First-principles data

DLPNO-CCSD(T)/CBS//B3LYP-D4 plus ωB97M-V/SMD solvation with no outer waters and a literature proton hydration energy gives the reaction [Co(C5H7O2)(H2O)4]²⁺ ⇌ [Co(C5H7O2)(OH)(H2O)3]⁺ + H⁺ in aqueous solution (ligand, in any protonation state: acetylacetonate) (remark: the same calculation in ωB97M-V/SMD missed its lab check; the method's mean absolute error on like measurements is 4.4 log units) a pKa at 25 °C of -0.6.
ωB97M-V/SMD//B3LYP-D4 with 12 explicit outer waters predicts that the acid dissociation equilibrium [Co(C3H4N2)(H2O)5]³⁺ ⇌ [Co(C3H4N2)(OH)(H2O)4]²⁺ + H⁺ in water (ligand, in any protonation state: imidazole) (remark: this method missed its lab check; the method's mean absolute error on like measurements is 1.6 log units; a species may have a lower form) has a pKa at 25 °C of 4.0 and a standard Gibbs energy of reaction at 25 °C of 23.1 kJ/mol.
ωB97M-V/SMD//B3LYP-D4 with 12 explicit outer waters predicts that the reaction [Ag(C3H2O4)(H2O)]⁻(aq) ⇌ [Ag(C3H2O4)(OH)]²⁻(aq) + H⁺(aq) (ligand, in any protonation state: malonate) (remark: this method missed its lab check; the method's mean absolute error on like measurements is 1.6 log units) has a pKa at 25 °C of 11.3 and a standard Gibbs energy of reaction at 25 °C of 64.4 kJ/mol.
PBE0-D3(BJ)/SMD//B3LYP-D4 with 12 explicit outer waters gives the aqueous acid–base equilibrium [CeF3(H2O)4] ⇌ H⁺ + [CeF3(OH)(H2O)3]⁻ (remark: the same calculation in ωB97M-V/SMD missed its lab check; the method's mean absolute error on like measurements is 2.2 log units) a pKa at 25 °C of 12.1.
ωB97M-V/SMD//B3LYP-D4 with no outer waters and a literature proton hydration energy gives the reaction [Ce(C2H4O2)(OH)(H2O)7]³⁺ = [Ce(C2H3O2)(OH)(H2O)6]²⁺ + H2O + H⁺ in water (ligand, in any protonation state: acetate) (remark: this method missed its lab check; the method's mean absolute error on like measurements is 4.1 log units) a pKa at 25 °C of -8.7 and a standard Gibbs energy of reaction at 25 °C of -49.9 kJ/mol.
PBE0-D3(BJ)/SMD//B3LYP-D4 with no outer waters and a literature proton hydration energy predicts that the dissociation step [Mg(C6H5O2)(H2O)4]⁺ = [Mg(C6H4O2)(H2O)4] + H⁺ (aqueous) (ligand, in any protonation state: catecholate) (remark: the same calculation in ωB97M-V/SMD missed its lab check; the method's mean absolute error on like measurements is 4.1 log units) has a pKa at 25 °C of 10.1.
ωB97M-V/SMD//B3LYP-D4 with 12 explicit outer waters plus a DLPNO-CCSD(T) correction found without them predicts that the reaction [AsO2(C2H3O2)(OH)]⁻(aq) ⇌ [AsO3(C2H3O2)]²⁻(aq) + H⁺(aq) (ligand, in any protonation state: acetate) (remark: the same calculation in ωB97M-V/SMD missed its lab check; the method's mean absolute error on like measurements is 1.9 log units; a species may have a lower form) has a pKa at 25 °C of 8.7.
ωB97M-V/SMD//B3LYP-D4 with 12 explicit outer waters predicts that the reaction [Ni(C10H13N2O8)]⁻ + H2O ⇌ [Ni(C10H12N2O8)(H2O)]²⁻ + H⁺ in aqueous solution (ligand, in any protonation state: ethylenediaminetetraacetate) (remark: this method missed its lab check; the method's mean absolute error on like measurements is 1.6 log units; a species may have a lower form) has a pKa at 25 °C of 4.7 and a standard Gibbs energy of reaction at 25 °C of 26.6 kJ/mol.
PBE0-D3(BJ)/SMD//B3LYP-D4 with 12 explicit outer waters gives the reaction [Y(H2PO4)(H2O)7]²⁺ ⇌ [Y(HPO4)(H2O)7]⁺ + H⁺ in aqueous solution (ligand, in any protonation state: phosphate) (remark: the same calculation in ωB97M-V/SMD missed its lab check; the method's mean absolute error on like measurements is 2.2 log units) a pKa at 25 °C of -0.2.
LC-ωPBE-D3(BJ)/SMD//B3LYP-D4 with no outer waters and a literature proton hydration energy predicts that the reaction [Ni(C2H3N3)2(H2O)4]²⁺ ⇌ [Ni(C2H2N3)(C2H3N3)(H2O)4]⁺ + H⁺ in aqueous solution (ligand, in any protonation state: 1,2,4-triazole) (remark: the same calculation in ωB97M-V/SMD missed its lab check; the method's mean absolute error on like measurements is 4.1 log units) has a pKa at 25 °C of 8.3.
LC-ωPBE-D3(BJ)/SMD//B3LYP-D4 with no outer waters and a literature proton hydration energy gives the dissociation step [Pt(CH3N5)(OH)(H2O)2]⁺ = [Pt(CH2N5)(OH)(H2O)2] + H⁺ (aqueous) (ligand, in any protonation state: 5-aminotetrazolate) (remark: the same calculation in ωB97M-V/SMD missed its lab check; the method's mean absolute error on like measurements is 4.1 log units) a pKa at 25 °C of 5.6.
ωB97M-V/SMD//B3LYP-D4 with no outer waters and a literature proton hydration energy predicts that the dissociation step [Mn(HSO4)(H2O)5]⁺ = [Mn(SO4)(H2O)5] + H⁺ (aqueous) (ligand, in any protonation state: sulfate) (remark: this method missed its lab check; the method's mean absolute error on like measurements is 4.1 log units) has a pKa at 25 °C of -3.1 and a standard Gibbs energy of reaction at 25 °C of -17.7 kJ/mol.
DLPNO-CCSD(T)/CBS//B3LYP-D4 plus ωB97M-V/SMD solvation with no outer waters and a literature proton hydration energy predicts that the aqueous equilibrium [Te(C3H2O4)(OH)5]⁻ ⇌ [TeO(C3H2O4)(OH)4]²⁻ + H⁺ (ligand, in any protonation state: malonate) (remark: the same calculation in ωB97M-V/SMD missed its lab check; the method's mean absolute error on like measurements is 4.4 log units) has a pKa at 25 °C of 8.7.
ωB97M-V/C-PCM//B3LYP-D4 with no outer waters and a literature proton hydration energy gives the dissociation step [Au(C3H4N2)(H2O)]⁺ = [Au(C3H4N2)(OH)] + H⁺ (aqueous) (ligand, in any protonation state: pyrazole) (remark: the same calculation in ωB97M-V/SMD missed its lab check) a pKa at 25 °C of 1.4.
r2SCAN-D4/SMD//B3LYP-D4 with 12 explicit outer waters gives the reaction [Ce(H2PO4)2(H2O)6]⁺ ⇌ [Ce(HPO4)(H2PO4)(H2O)4] + 2 H2O + H⁺ in aqueous solution (ligand, in any protonation state: phosphate) (remark: the same calculation in ωB97M-V/SMD missed its lab check; the method's mean absolute error on like measurements is 2.6 log units; Ce's f orbital was held fixed, which can move it by several kJ/mol) a pKa at 25 °C of 8.3.
r2SCAN-D4/SMD//B3LYP-D4 with 12 explicit outer waters gives the aqueous equilibrium [Ce(C2HO4)(H2O)8]³⁺ ⇌ [Ce(C2O4)(H2O)6]²⁺ + 2 H2O + H⁺ (ligand, in any protonation state: oxalate) (remark: the same calculation in ωB97M-V/SMD missed its lab check; the method's mean absolute error on like measurements is 2.6 log units) a pKa at 25 °C of -9.2.
ωB97M-V/C-PCM//B3LYP-D4 with no outer waters and a literature proton hydration energy predicts that the aqueous acid–base equilibrium [Pb(C4H4O6)(H2O)] ⇌ H⁺ + [Pb(C4H3O6)(H2O)]⁻ (ligand, in any protonation state: L-tartrate) (remark: the same calculation in ωB97M-V/SMD missed its lab check) has a pKa at 25 °C of 6.9.
LC-ωPBE-D3(BJ)/SMD//B3LYP-D4 with no outer waters and a literature proton hydration energy gives the aqueous equilibrium [La(NO3)(H2O)7]²⁺ ⇌ [La(NO3)(OH)(H2O)6]⁺ + H⁺ (ligand, in any protonation state: nitrate) (remark: the same calculation in ωB97M-V/SMD missed its lab check; the method's mean absolute error on like measurements is 4.1 log units) a pKa at 25 °C of 13.7.
r2SCAN-D4/SMD//B3LYP-D4 with 12 explicit outer waters predicts that the reaction [Au(C3H3O4)(H2O)3]²⁺ ⇌ [Au(C3H3O4)(OH)(H2O)2]⁺ + H⁺ in aqueous solution (ligand, in any protonation state: malonate) (remark: the same calculation in ωB97M-V/SMD missed its lab check; the method's mean absolute error on like measurements is 2.6 log units; a species may have a lower form) has a pKa at 25 °C of -4.5.
ωB97M-V/SMD//B3LYP-D4 with 12 explicit outer waters gives the ionization equilibrium [Sc(C2H6O7P2)(H2O)5]⁺ ⇌ H⁺ + [Sc(C2H5O7P2)(H2O)4] + H2O in aqueous media (ligand, in any protonation state: 1-hydroxyethane-1,1-diphosphonate) (remark: this method missed its lab check; the method's mean absolute error on like measurements is 1.6 log units) a pKa at 25 °C of 3.4 and a standard Gibbs energy of reaction at 25 °C of 19.3 kJ/mol.
PBE0-D3(BJ)/SMD//B3LYP-D4 with 12 explicit outer waters predicts that the dissociation step [Cd(HSO4)(H2O)5]⁺ = [Cd(SO4)(H2O)5] + H⁺ (aqueous) (ligand, in any protonation state: sulfate) (remark: the same calculation in ωB97M-V/SMD missed its lab check; the method's mean absolute error on like measurements is 2.2 log units) has a pKa at 25 °C of -2.8.
PBE0-D3(BJ)/SMD//B3LYP-D4 with no outer waters and a literature proton hydration energy predicts that the dissociation step [Sr(C2HO4)(H2O)6]⁺ = [Sr(C2O4)(H2O)6] + H⁺ (aqueous) (ligand, in any protonation state: oxalate) (remark: the same calculation in ωB97M-V/SMD missed its lab check; the method's mean absolute error on like measurements is 4.1 log units) has a pKa at 25 °C of 6.0.
ωB97M-V/C-PCM//B3LYP-D4 with no outer waters and a literature proton hydration energy predicts that the reaction [La(C2H3O2)(H2O)8]²⁺ ⇌ [La(C2H3O2)(OH)(H2O)7]⁺ + H⁺ in aqueous solution (ligand, in any protonation state: acetate) (remark: the same calculation in ωB97M-V/SMD missed its lab check) has a pKa at 25 °C of 8.5.
r2SCAN-D4/SMD//B3LYP-D4 with 12 explicit outer waters gives the dissociation step [Ba(H3SiO4)(H2O)8]⁺ = [Ba(H2SiO4)(H2O)8] + H⁺ (aqueous) (ligand, in any protonation state: silicate) (remark: the same calculation in ωB97M-V/SMD missed its lab check; the method's mean absolute error on like measurements is 2.6 log units) a pKa at 25 °C of 6.7.
LC-ωPBE-D3(BJ)/SMD//B3LYP-D4 with no outer waters and a literature proton hydration energy predicts that the dissociation step [Ca(HSO4)(H2O)7]⁺ = [Ca(SO4)(H2O)7] + H⁺ (aqueous) (ligand, in any protonation state: sulfate) (remark: the same calculation in ωB97M-V/SMD missed its lab check; the method's mean absolute error on like measurements is 4.1 log units) has a pKa at 25 °C of 3.0.
r2SCAN-D4/SMD//B3LYP-D4 with 12 explicit outer waters gives the reaction [Hg(C3H4N2)(H2O)5]²⁺ ⇌ [Hg(C3H4N2)(OH)(H2O)2]⁺ + 2 H2O + H⁺ in aqueous solution (ligand, in any protonation state: pyrazole) (remark: the same calculation in ωB97M-V/SMD missed its lab check; the method's mean absolute error on like measurements is 2.6 log units; a structure keeps a stray imaginary mode) a pKa at 25 °C of 1.3.
PBE0-D3(BJ)/SMD//B3LYP-D4 with no outer waters and a literature proton hydration energy predicts that the reaction [Ru(C2O4)2(H2O)2]⁻(aq) ⇌ [Ru(C2O4)2(OH)(H2O)]²⁻(aq) + H⁺(aq) (ligand, in any protonation state: oxalate) (remark: the same calculation in ωB97M-V/SMD missed its lab check; the method's mean absolute error on like measurements is 4.1 log units) has a pKa at 25 °C of 5.9.
PBE0-D3(BJ)/SMD//B3LYP-D4 with no outer waters and a literature proton hydration energy gives the acid dissociation equilibrium [Au(C6H5N3)(H2O)3]³⁺ ⇌ [Au(C6H5N3)(OH)(H2O)2]²⁺ + H⁺ in water (ligand, in any protonation state: benzotriazole) (remark: the same calculation in ωB97M-V/SMD missed its lab check; the method's mean absolute error on like measurements is 4.1 log units) a pKa at 25 °C of -17.1.
PBE0-D3(BJ)/SMD//B3LYP-D4 with no outer waters and a literature proton hydration energy predicts that the aqueous equilibrium [WO(C6H4O2)(C6H5O2)(OH)] ⇌ [WO(C6H4O2)2(OH)]⁻ + H⁺ (ligand, in any protonation state: catecholate) (remark: the same calculation in ωB97M-V/SMD missed its lab check; the method's mean absolute error on like measurements is 4.1 log units) has a pKa at 25 °C of 0.1.
ωB97M-V/C-PCM//B3LYP-D4 with no outer waters and a literature proton hydration energy predicts that the dissociation step [Bi(SO4)(H2O)6]⁺ = [Bi(SO4)(OH)(H2O)5] + H⁺ (aqueous) (ligand, in any protonation state: sulfate) (remark: the same calculation in ωB97M-V/SMD missed its lab check) has a pKa at 25 °C of -5.2.
PBE0-D3(BJ)/SMD//B3LYP-D4 with no outer waters and a literature proton hydration energy gives the dissociation of aqueous [Ba(C2O4)(H2O)8] into [Ba(C2O4)(OH)(H2O)6]⁻, H⁺ and H2O (ligand, in any protonation state: oxalate) (remark: the same calculation in ωB97M-V/SMD missed its lab check; the method's mean absolute error on like measurements is 4.1 log units) a pKa at 25 °C of 17.6.
r2SCAN-D4/SMD//B3LYP-D4 with 12 explicit outer waters gives the dissociation step [In(CH2N5)(CH3N5)(OH)(H2O)3]⁺ = [In(CH2N5)2(OH)(H2O)3] + H⁺ (aqueous) (ligand, in any protonation state: 5-aminotetrazolate) (remark: the same calculation in ωB97M-V/SMD missed its lab check; the method's mean absolute error on like measurements is 2.6 log units) a pKa at 25 °C of 6.3.